| crystal | symmetry | functional | result |
|---|---|---|---|
| triclinic Mo5O12F3 | P1 | r2SCAN+U | minimum Mo–O interatomic distance 1.74 Å; minimum Mo–F interatomic distance 1.99 Å |
| monoclinic CuNdSe2 | P2_1/c | DFT-r2SCAN | minimum Cu–Se interatomic distance 2.45 Å; minimum Nd–Se interatomic distance 2.94 Å |